First-principles data

crystal & symmetry & method & remark & result \\
\hline
Ba$_{2}$CuGaS$_{4}$ & P2$_{1}$/m & r2SCAN & - & highest phonon frequency ω$_{max}$ 383 cm-1; highest LO phonon frequency at Γ 383 cm-1; average phonon frequency ⟨ω⟩ 163 cm-1; Debye temperature from the mean phonon frequency 313 K; max. phononic bandgap width 22 cm-1; zero-point energy 30.3 meV/atom \\
LaBeH5 & Imm2 & r2SCAN & has imaginary modes; may be too low, without LO-TO splitting & highest phonon frequency ω$_{max}$ 1559 cm-1 \\
Ga$_{3}$O$_{3}$(PO$_{4}$) & R3m & r2SCAN & - & highest phonon frequency ω$_{max}$ 1207 cm-1; highest LO phonon frequency at Γ 1207 cm-1; average phonon frequency ⟨ω⟩ 454 cm-1; Debye temperature from the mean phonon frequency 871 K; max. phononic bandgap width 177 cm-1; zero-point energy 84.4 meV/atom \\
Ca2MgSbN & P4/mmm & r2SCAN & has imaginary modes; may be too low, without LO-TO splitting & highest phonon frequency ω$_{max}$ 480 cm-1 \\
Sc$_{2}$(HPO$_{3}$)$_{3}$ & P6$_{3}$/m & r2SCAN & - & highest phonon frequency ω$_{max}$ 2506 cm-1; average phonon frequency ⟨ω⟩ 649 cm-1; Debye temperature from the mean phonon frequency 1245 K; max. phononic bandgap width 1235 cm-1; zero-point energy 120.7 meV/atom; c$_{v}$ at 298 K 0.746 J/g·K \\
Pd$_{3}$Se$_{2}$ & R32 & r2SCAN & - & highest phonon frequency ω$_{max}$ 219 cm-1; average phonon frequency ⟨ω⟩ 141 cm-1; Debye temperature from the mean phonon frequency 271 K; max. phononic bandgap width 0 cm-1; zero-point energy 26.3 meV/atom; c$_{v}$ at 298 K 0.250 J/g·K \\
Al$_{2}$(HPO$_{3}$)$_{3}$ & P6$_{3}$/m & r2SCAN & - & highest phonon frequency ω$_{max}$ 2545 cm-1; average phonon frequency ⟨ω⟩ 699 cm-1; Debye temperature from the mean phonon frequency 1341 K; max. phononic bandgap width 1219 cm-1; zero-point energy 130.0 meV/atom; c$_{v}$ at 298 K 0.782 J/g·K \\
Tl$_{2}$AcPu$_{3}$O$_{12}$ & R$\bar{3}$m & r2SCAN & - & highest phonon frequency ω$_{max}$ 821 cm-1; average phonon frequency ⟨ω⟩ 275 cm-1; Debye temperature from the mean phonon frequency 527 K; max. phononic bandgap width 80 cm-1; zero-point energy 51.1 meV/atom; c$_{v}$ at 298 K 0.239 J/g·K \\
Ba$_{2}$ZnHfS$_{5}$ & Cmc2$_{1}$ & r2SCAN+rVV10 & - & highest phonon frequency ω$_{max}$ 353 cm-1; highest LO phonon frequency at Γ 352 cm-1; average phonon frequency ⟨ω⟩ 177 cm-1; Debye temperature from the mean phonon frequency 339 K; max. phononic bandgap width 0 cm-1; zero-point energy 32.9 meV/atom \\
ordered Mg$_{0.5}$Cd$_{0.5}$Te & Pmn2$_{1}$ & r2SCAN+rVV10 & - & highest phonon frequency ω$_{max}$ 275 cm-1; highest LO phonon frequency at Γ 275 cm-1; average phonon frequency ⟨ω⟩ 130 cm-1; Debye temperature from the mean phonon frequency 250 K; max. phononic bandgap width 80 cm-1; zero-point energy 24.2 meV/atom \\
GdRh$_{3}$C & Pm$\bar{3}$m & r2SCAN & may be too low, without LO-TO splitting & highest phonon frequency ω$_{max}$ 600 cm-1 \\
Sc5Sb4S & I4/mmm & r2SCAN & - & highest phonon frequency ω$_{max}$ 301 cm-1; average phonon frequency ⟨ω⟩ 157 cm-1; Debye temperature from the mean phonon frequency 301 K; max. phononic bandgap width 12 cm-1; zero-point energy 29.2 meV/atom; c$_{v}$ at 298 K 0.317 J/g·K \\
HoPt2In & P63/mmc & r2SCAN & - & highest phonon frequency ω$_{max}$ 184 cm-1; average phonon frequency ⟨ω⟩ 105 cm-1; Debye temperature from the mean phonon frequency 201 K; max. phononic bandgap width 40 cm-1; zero-point energy 19.4 meV/atom; c$_{v}$ at 298 K 0.145 J/g·K \\
EuZnSbF & P4/nmm & r2SCAN & may be too low, without LO-TO splitting & highest phonon frequency ω$_{max}$ 271 cm-1 \\
PtO$_{2}$N$_{2}$ & R$\bar{3}$m & r2SCAN+rVV10 & - & highest phonon frequency ω$_{max}$ 2411 cm-1; average phonon frequency ⟨ω⟩ 453 cm-1; Debye temperature from the mean phonon frequency 870 K; max. phononic bandgap width 1765 cm-1; zero-point energy 84.3 meV/atom; c$_{v}$ at 298 K 0.362 J/g·K \\
monoclinic K$_{3}$Fe(CN)$_{6}$ & P2$_{1}$/c & r2SCAN & - & highest phonon frequency ω$_{max}$ 2182 cm-1 \\
NaAlO2 & P41212 & r2SCAN & - & highest phonon frequency ω$_{max}$ 930 cm-1; highest LO phonon frequency at Γ 930 cm-1; average phonon frequency ⟨ω⟩ 407 cm-1; Debye temperature from the mean phonon frequency 781 K; max. phononic bandgap width 126 cm-1; zero-point energy 75.7 meV/atom \\
ullmannite-type IrSbS & - & r2SCAN & - & highest phonon frequency ω$_{max}$ 360 cm-1; average phonon frequency ⟨ω⟩ 212 cm-1; Debye temperature from the mean phonon frequency 407 K; max. phononic bandgap width 50 cm-1; zero-point energy 39.5 meV/atom; c$_{v}$ at 298 K 0.196 J/g·K \\
ScInO$_{3}$ & R$\bar{3}$ & r2SCAN & - & highest phonon frequency ω$_{max}$ 672 cm-1; highest LO phonon frequency at Γ 672 cm-1; average phonon frequency ⟨ω⟩ 345 cm-1; Debye temperature from the mean phonon frequency 663 K; max. phononic bandgap width 0 cm-1; zero-point energy 64.2 meV/atom \\
PbCu3V2O8Cl2 & Ibam & r2SCAN & - & highest phonon frequency ω$_{max}$ 923 cm-1; highest LO phonon frequency at Γ 923 cm-1; average phonon frequency ⟨ω⟩ 328 cm-1; Debye temperature from the mean phonon frequency 628 K; max. phononic bandgap width 214 cm-1; zero-point energy 60.9 meV/atom \\
InGeIrO$_{6}$ & P$\bar{3}$1c & r2SCAN & may be too low, without LO-TO splitting & highest phonon frequency ω$_{max}$ 721 cm-1 \\
Ba$_{2}$LaTaO$_{6}$ & R$\bar{3}$ & r2SCAN & - & highest phonon frequency ω$_{max}$ 785 cm-1; average phonon frequency ⟨ω⟩ 259 cm-1; Debye temperature from the mean phonon frequency 497 K; max. phononic bandgap width 115 cm-1; zero-point energy 48.2 meV/atom; c$_{v}$ at 298 K 0.307 J/g·K \\
TaCl$_{4}$F & I$\bar{4}$ & r2SCAN+rVV10 & - & highest phonon frequency ω$_{max}$ 558 cm-1; highest LO phonon frequency at Γ 546 cm-1; average phonon frequency ⟨ω⟩ 203 cm-1; Debye temperature from the mean phonon frequency 388 K; max. phononic bandgap width 75 cm-1; zero-point energy 37.7 meV/atom \\
Tl$_{2}$Sc$_{2}$TeS$_{6}$ & C2/m & r2SCAN+rVV10 & - & highest phonon frequency ω$_{max}$ 350 cm-1; highest LO phonon frequency at Γ 350 cm-1; average phonon frequency ⟨ω⟩ 173 cm-1; Debye temperature from the mean phonon frequency 331 K; max. phononic bandgap width 0 cm-1; zero-point energy 32.1 meV/atom \\